Simulation summary

According to LAK on r2SCAN geometries, an O atom (bonded to 1 Ga and 2 Zn; 3.50 Å from the defect) at interstitial H (charge +1; as a hydroxyl; nearest metals Ga at 2.5 Å, Zn at 2.5 Å, Zn at 2.7 Å, Ga at 2.8 Å and Ga at 3.0 Å) in amorphous-phase InGaZnO$_{4}$ (remark: such values missed their lab check; a learned potential made the glass; includes a lasting rearrangement of the glass) has a quadrupole coupling C_Q of ¹⁷O of -2.69 MHz. According to r2SCAN+rVV10//rev-vdW-DF2, the reaction Ru(cymene)* + O* → Ru(cyclo[C(CH(CH3)2)CHCHC(CH2)CHCH])* + OH* on Ru(0001) (cymene: p-cymene) (remark: the same calculation in rev-vdW-DF2 missed its lab check; no saddle, and the path may rise further) has an energy of the proposed path's top above the separately adsorbed reactants of 1.60 eV.